Computed values

Formula	Case	Theory	Remark	Core-level Si 2p binding-energy shift (relative to the mean line inside the 4H-SiC without the defect) [eV]
SiO2/4H-SiC(11-20)	Si atom (bonded to 2 O at 1.62 to 1.68 Å, 1 C at 1.94 Å and 1 Si at 2.43 Å; 1.3 Å from the defect's centre; 0.6 Å into the amorphous SiO2 from the interface) at an O vacancy (charge 0; 0.6 Å into the amorphous SiO2 from the interface) in a stack	HSE06 ΔSCF	atoms' shifts narrowly missed their lab check; one small model of the interface; the frozen core made Si's shifts 12% too large in test molecules; includes this model's interface dipole	0.87